## H-transfer step from adsorbed CH3CCH to the Ir(100) surface, CH3CCH* → CH2CCH* + H*
RPBE//rev-vdW-DF2 results
remark: not checked against measurements
ΔE_rxn (species adsorbed separately): 0.02 eV

## borophosphosilicate glass with three B and two P to 14 Si (modelled as Si28B6P4O75), reaction P-O + H2S → P-SH + H-O of one molecule with one P-O bond, mean over 3 typical bonds
r²SCAN+rVV10 results
remark: this method missed its lab check on reaction energies; the glass is a bond-switching model
ΔEr with respect to the isolated gas molecule and the empty glass host (exothermic if < 0): 0.62 eV

## hydrogenated amorphous silicon carbide (SiC:H) with 42% H (modelled as Si40C44H60), reaction Si-CH3 + CH3OH → Si-OCH3 + CH4 of one molecule with one Si-CH3 bond, lowest found in a search over such bonds
PBE0-D3(BJ) on r²SCAN+rVV10 geometries results
remark: the same calculation in r2SCAN+rVV10 missed its lab check on reaction energies; the glass is a bond-switching model
energy of reaction (referenced to the free gas and pristine glass, with the byproduct desorbed to the gas phase, negative when favorable): -1.35 eV

## hydrogenated amorphous silicon, with 10% H (modelled as H12Si108), reaction Si-H + CH3OH → Si-OCH3 + H2 of one molecule with one Si-H bond, at one 1.5 Å bond picked for a low transition state, with the attacked Si bonded to H at 1.50, Si at 2.35, Si at 2.45 and Si at 2.49 Å, and the leaving H to 1 Si
r²SCAN+rVV10 results
remark: this method missed its lab check on reaction energies; a learned potential made the glass; some cells of the glass have a lower form; counted from a lower form of the glass
energy of reaction (referenced to the free gas and pristine glass, with the byproduct desorbed to the gas phase, negative when favorable): -0.79 eV

## otherwise unpassivated GaAs(110) surface, reaction H* + H* → H2(g) (recombinative desorption) at two top atoms that face each other across a trough (Ga-H and As-H), surface cell area 1.35 nm²
rev-vdW-DF2//r²SCAN+rVV10 results
remark: not checked against measurements
reaction energy with products at infinite separation: -0.32 eV
ΔEr to the adsorbed product state, prior to desorption: -0.38 eV
desorption energy of the gaseous product: 0.06 eV

## AlHCl(ads) → AlCl(ads) + H(ads) on RuAl(110) with mixed Al/Ru termination
rev-vdW-DF2 results
remark: this method puts whole depositions too far uphill
ΔE_rxn (species adsorbed separately): 0.06 eV

## SiH3Cl* → SiH3* + Cl* over Si-terminated CoSi2(111) in the presence of 6.3 CH2CHCH2 per nm², 1.12 nm² surface supercell
RPBE//rev-vdW-DF2 results
remark: not checked against measurements; the surface itself rearranges; the layer rearranges into a higher form than its reference, and a lower one may exist; the search may have missed a lower arrangement of the layer
ΔE_rxn (species adsorbed separately): 0.81 eV

## CCF2* → CF2* + C* on Rh(100)
rev-vdW-DF2 results
remark: not checked against measurements
ΔE_rxn (species adsorbed separately): -0.60 eV

## H/Ge(111), reaction Si(SiH3)4(g) + H* → Si(SiH3)3* + SiH4(g) (exchange with a surface group; the two bonds swap partners) at a surface Ge atom, surface cell area 1.25 nm²
RPBE//r²SCAN+rVV10 results
remark: not checked against measurements
reaction energy ΔE, separated reactants → separated products: 0.22 eV

## (2×1)-reconstructed Si(100) carrying one Cl on every dimer atom, etch step Cl(g) → Cl (on its neighbour Si), with none of the surface's bonds parted (the first reaction of Cl• near the C-Si back bond of (*Si)2(*SiCl)CCl; C in place of the reacting Si atom), surface unit cell of 1.18 nm²
r²SCAN+rVV10 results
remark: not checked against measurements; a structure isn't fully relaxed; its electronic state is in doubt; without the halogen atom's spin-orbit coupling
reaction energy with the separated reactants as the zero of energy: -1.52 eV

## amorphous phase of TiO2, reaction Ti-O + CH3OH → Ti-OCH3 + H-O of one molecule with one Ti-O bond, minimum over the sampled bonds of this type
r²SCAN+rVV10 results
remark: this method missed its lab check on reaction energies; a learned potential made the glass; the search is unsure in glasses with a metal; the attacked bond doesn't fully break; includes a lasting rearrangement of the glass
ΔEr with respect to the isolated gas molecule and the empty glass host (exothermic if < 0): -0.25 eV

## reaction Al(C2H5)2* → Al(C2H5)* + C2H5* on Al/Cu-terminated η2-CuAl(001) (axes b < c < a)
optB88-vdW//rev-vdW-DF2 results
remark: this method puts whole depositions too far uphill
ΔE_rxn (species adsorbed separately): -0.35 eV

## SiH2I2* → SiH2I* + I* over Si-terminated NbSi2(10-12) in the presence of 7.8 CH3O per nm², 1.53 nm² surface supercell
r²SCAN+rVV10//rev-vdW-DF2 results
remark: not checked against measurements; the surface itself rearranges; it may split as it lands; the layer rearranges into a higher form than its reference, and a lower one may exist; an adsorbed state may be short-lived
ΔE_rxn (species adsorbed separately): 0.81 eV

## reaction dmap* → CH3N(CH3)CH2C(CH3)O* + H* on Ni-terminated δ-Ni2Si(100) (axes b < a < c) precovered with 15.3 Si per nm², 1.05 nm² cell, dmap: 1-dimethylamino-2-propoxide
r²SCAN+rVV10//rev-vdW-DF2 results
remark: not checked against measurements; the surface itself rearranges
ΔE_rxn (species adsorbed separately): 0.29 eV

## reaction Al(CH3)3* → Al(CH3)2* + CH3* on Al-terminated γ-TiAl(110) precovered with 3.7 CH3CH(CH3)O per nm², 1.37 nm² surface supercell
RPBE//rev-vdW-DF2 results
remark: this method puts whole depositions too far uphill; an adsorbed state may be short-lived; it may split as it lands; the layer rearranges into a higher form than its reference, and a lower one may exist; the search may have missed a lower arrangement of the layer
ΔE_rxn (species adsorbed separately): 0.29 eV

## amorphous phase of GeSe, reaction Ge-Se + HF → Ge-F + H-Se of one molecule with one Ge-Se bond, at one Ge–Se bond (2.37 Å) chosen for its low-lying transition state, where the attacked Ge has 2 Se and 2 Ge neighbors and the leaving Se has 2 Ge neighbors and a bond angle of 113°
rev-vdW-DF2 on r²SCAN+rVV10 geometries results
remark: the same calculation in r2SCAN+rVV10 missed its lab check on reaction energies; a learned potential made the glass; the attacked bond doesn't fully break
ΔEr with respect to the isolated gas molecule and the empty glass host (exothermic if < 0): 0.08 eV

## surface reaction between WCl6* and AlH3* giving WCl5* and AlH3Cl* on tungsten (110)
RPBE//rev-vdW-DF2 results
remark: this method puts whole depositions too far uphill
ΔE_rxn (species adsorbed separately): -3.47 eV

## reaction NiCl2* + Si* → NiCl* + SiCl* on Ni/Si-terminated NiSi(010) (axes b < a < c)
optB88-vdW//rev-vdW-DF2 results
remark: this method puts whole depositions too far uphill
ΔE_rxn (species adsorbed separately): -0.62 eV

## hydroxylated MgO(111), with 13.1 bridging OH per nm², reaction O-H* + Si2Cl6 → O-Si(SiCl3)Cl2* + HCl (first ligand exchange; SiCl3 = trichlorosilyl), 0.91 nm² cell
rev-vdW-DF2//r²SCAN+rVV10 results
remark: not checked against measurements
overall reaction energy ΔE (isolated reactants → isolated products): -1.14 eV
reaction energy from isolated reactants to adsorbed products (before desorption): -1.39 eV
desorption energy of the gas-phase product: 0.25 eV

## decomposition of surface-bound SiFI to surface-bound SiF and I on Si-terminated ZrSi2(021) (c < a < b)
rev-vdW-DF2 results
remark: not checked against measurements
ΔE_rxn (species adsorbed separately): -0.96 eV

## clean InN(000-1)-2×2 with In adatoms, reaction HCl(g) → Cl* + H* (dissociative adsorption; Cl goes to the In adatom and H to the N rest atom) at an adatom and the nearest rest atom (bare In and bare N), 1.30 nm² cell
rev-vdW-DF2//r²SCAN+rVV10 results
remark: not checked against measurements
reaction energy with the separated reactants as the zero of energy, to the product: -3.42 eV

## amorphous SiO2 with 4.1 OH/nm², reaction O-H* + O-Ni(iPr-amd)* → (O)2Ni* + HiPr-amd (later ligand exchange; following O-H* + Ni(iPr-amd)2 → O-Ni(iPr-amd)* + HiPr-amd; the grafted Ni is bonded to one O of the surface; iPr-amd = N,N'-diisopropylacetamidinato), surface cell area 1.45 nm²
RPBE//r²SCAN+rVV10 results
remark: not checked against measurements; may be largely strain; one patch of a glass that a learned potential made
reaction energy with products at infinite separation: 0.88 eV
ΔEr to the adsorbed product state, prior to desorption: -0.07 eV
desorption energy of the gaseous product: 0.95 eV

## the reaction ZrCpCl3* + H* → ZrCl3* + CpH* on Al-terminated D023-ZrAl3(110)
optB88-vdW//rev-vdW-DF2 results
remark: this method puts whole depositions too far uphill
ΔE_rxn (species adsorbed separately): 0.68 eV

## reaction Al(N(CH3)2)(acac)* → Al(N(CH3)2)* + acac* on Al-terminated Ni2Al3(10-11), acac: acetylacetonate
RPBE//rev-vdW-DF2 results
remark: this method puts whole depositions too far uphill
ΔE_rxn (species adsorbed separately): 0.26 eV

## hydroxylated m-HfO2(-111) with 2.3 terminal and 2.3 bridging OH per nm², reaction O-HfCl3* + O → O-HfOCl2* + Cl (ligand's substitution by a radical; following O-H* + HfCl4 → O-HfCl3* + HCl; the grafted Hf is bonded to two O and one OH of the surface), 1.31 nm² surface cell
HSE06-D3(BJ)//r²SCAN+rVV10 results
remark: not checked against measurements
overall reaction energy ΔE (isolated reactants → isolated products): -0.15 eV

## otherwise clean AlAs(110), reaction AsH2* → AsH* + H* (decomposition of an adsorbed fragment; the group's H moves to a surface As atom that is three or more bonds from its site) at two bonded surface atoms (Al-AsH2 and As-H), 1.36 nm² cell
HSE06-D3(BJ)//r²SCAN+rVV10 results
remark: not checked against measurements
reaction energy ΔE: 0.94 eV

## H-terminated Si0.5Ge0.5(100)-(2×1) with one H per dimer atom, etch step (*Ge)SiH3 + *Ge-H → *Ge + *Ge + SiH4(g) (SiH4 leaving, with a neighbour's H; once the site has reacted with 2 H2), scission of the 2.39 Å bond at the Si with starting bonds Si-H 1.48, 1.48, 1.49 Å and Si-Ge 2.39 Å, in-plane cell area 1.22 nm²
r²SCAN+rVV10 results
remark: not checked against measurements; may include the relief of strain in an etched pit; one random arrangement of the alloy
energy change to the adsorbed products prior to desorption: 0.84 eV

## Ni(PF3)4* → Ni(PF3)3* + PF3* on Al-terminated NiAl(100)
optB88-vdW//rev-vdW-DF2 results
remark: this method puts whole depositions too far uphill
ΔE_rxn (species adsorbed separately): -3.19 eV

## CH3OH* → CH2OH* + H* on Ru(10-15) precovered with 2.2 tmm nm⁻², 1.35 nm² cell, tmm: trimethylenemethane
RPBE//rev-vdW-DF2 results
remark: not checked against measurements; the layer rearranges into a lower form than its reference; the layer has a lower arrangement that the search missed; the search may have missed a lower arrangement of the layer
ΔE_rxn (species adsorbed separately): -0.12 eV

## SiCO glass without hydrogen (carbon content 9 at.%, represented by Si42C10O64), reaction Si-C + HCl → Si-Cl + H-C of one molecule with one Si-C bond, minimum over the sampled bonds of this type
PBE0-D3(BJ) on r²SCAN+rVV10 geometries results
remark: the same calculation in r2SCAN+rVV10 missed its lab check on reaction energies; the glass is a bond-switching model
ΔEr with respect to the isolated gas molecule and the empty glass host (exothermic if < 0): -1.75 eV

## elementary step Si3H8* → SiH3SiH2SiH2* + H* on the Co/Si-terminated CoSi(100) surface precovered by 2.6 acac nm⁻², 1.56 nm² cell, acac: acetylacetonate
r²SCAN+rVV10//rev-vdW-DF2 results
remark: not checked against measurements; an adsorbate has partly split; it may split as it lands; the slab's lower magnetic state isn't used
ΔE_rxn (species adsorbed separately): -0.06 eV

## otherwise H-covered Ge(111), reaction I* + H* → HI(g) (recombinative desorption) at two neighbouring top atoms (Ge-I and Sn-H), 1.25 nm² cell
RPBE//r²SCAN+rVV10 results
remark: not checked against measurements
reaction energy with products at infinite separation: 1.43 eV